DFT results

amorphous HfO2 bearing 6.7 OH groups per square nanometer, surface Hf atom (bonded to 6 O, and to Cl of the adsorbate; 3.2 Å below the adsorbate-free surface's top heavy atom) beside reacted SiMeCl3 (split into CH3Cl2Si (on O) and Cl (on Hf)), θ = 0.84 nm⁻² by r2SCAN+rVV10 (remark: one small patch, and a learned potential made the glass; other products may be lower) → shortest bond length Hf-O 2.05 Å, longest bond length Hf-O 2.41 Å, bond length Hf-Cl (to the adsorbate) 2.56 Å